Computed values

According to PBEsol, the Ti$_{V}$ defect in a sheet of Se$_{2}$V (+1.6% in-plane biaxial strain, 1 in 12 substituted) (remark: not the ground state) has a ΔE$_{sub}$ of -1.23 eV.
According to PW91, Cd substituting for Mg in MgZnSnGeO6 in R3 (1 in 4) (remark: doubtful: it includes the strain energy of another functional's geometry) has a ΔE$_{sub}$ of 3.73 eV.